Formula, Symmetry, System, Functional, Remark, Result, experiment
ordered InP0.5As0.5, #6, -, GGA-PBEsol, -, enthalpy of formation -0.20 eV atom⁻¹, -
face-centered tetragonal In, -, -, r²SCAN, doubtful: it includes the strain energy of another functional's geometry, E − E(R-3m) -5.17 meV/atom, -
Pb3Sn2ZnS6, #99, at 1.5 GPa, rSCAN, -, calculated band-gap energy 0.32 eV, -
NbW2MoS8, #25, -, PBE+D3(BJ), -, cell length a 3.191 angstrom; unit-cell edge length b 11.96 angstrom; unit-cell edge length c 5.532 angstrom; theoretical density 6.393 g/cm3; avg. NN distance rNN 2.410 angstrom, -
LiLaMo2O8, #82, -, LAK, -, average volume per atom 13.7 Å³ per atom, -
HgSiNP, P3m1, -0.75% uniaxial strain along [11-20], HSE06+D3(BJ), -, calculated Eg (direct) 0.865 eV, -
CdZn3S3Se, #160, +3% biaxial strain in the (0001) plane, GGA-PBEsol, -, cell length a 8.091 angstrom; unit-cell edge length c 9.369 angstrom; theoretical density 4.537 g/cm3; avg. NN distance rNN 2.394 angstrom; shortest Cd–neighbor distance in the first coordination shell 2.544 angstrom; longest Cd–X distance (X = first-shell neighbor) 2.585 angstrom, -
BaCaTi2O6, #6, -, GGA-PBEsol, -, calculated band-gap energy 2.16 eV, -
CoAgCu, #44, at 3 GPa, GGA-PBEsol, -, total magnetic moment per atom 0.52 μB/atom, -
HfPtSe2Te2, -, "2D sheet, +1.5% biaxial strain in its plane", rSCAN, doubtful, electron affinity 4.84 eV, -
Ga2CO, P3m1, -, GGA-PBEsol, -, density of electronic states g(E) within roughly 0.2 eV on either side of the Fermi level 0.124 states/eV per atom, -
rocksalt NaBr, -, at 6 GPa, GGA-PBE, -, average electronic part of the relative permittivity 3.060; long-wavelength refractive index n∞ averaged over polarisation directions 1.749; Δn (ne − no) 0.000, "NaBr (B1, Fm-3m) at ambient pressure: refractive index = 1.6412 (at 589 nm); NaBr (NaCl structure, Fm-3m) at ambient pressure: electronic permittivity = 2.62 (square of refractive index)"
ZrTaNbN3, #15, +1% uniaxial strain along [001], DFT-LDA, -, average volume per atom 10.8 Å³ per atom, -
AlBN2, #187, -, DFT-LDA, -, enthalpy of formation -0.64 eV atom⁻¹, -
RuRhCo2, #65, +1.6% biaxial strain in the (001) plane, GGA-PBEsol, -, cell length a 5.253 angstrom; unit-cell edge length b 7.209 angstrom; unit-cell edge length c 2.551 angstrom; theoretical density 11.06 g/cm3; avg. NN distance rNN 2.551 angstrom; shortest Co–neighbor distance in the first coordination shell 2.551 angstrom, -
anatase (TiO2), -, -1% biaxial strain in the (110) plane, RPBE, doubtful, orientationally averaged effective hole mass (harmonic average) 1.477 m_0, "unstrained TiO2 (anatase, I41/amd): hole mass = 0.8 m_e (298 K)"